[HSE] Al1 Ta2 W1 (#123): calculated bandgap = 0.00 eV
[r2SCAN0] NaZnCdAlSe3S (P1): calculated bandgap = 3.65 eV
[vdW-DF-cx] Mo1 N4 Nb2 Ti1 (#156): calculated bandgap = 0.00 eV
[r2SCAN+D3(BJ)+SOC] As6 Ga5 In1 (#156): calculated bandgap = 0.45 eV